Task: estimate the HSE06 result for Zn on the Si site in beta-silicon nitride (space group P6$_3$/m, #176) (neutral charge state, spin magnetic moment 2 μ$_B$) (remark: its small supercell probably lowers the symmetry).
Answer: Zn–N interatomic distance (2 closest N neighbours) 1.89 Å, distance between Zn and its 3rd closest N neighbor 1.95 Å and Zn–N distance (4th nearest N atom) 1.99 Å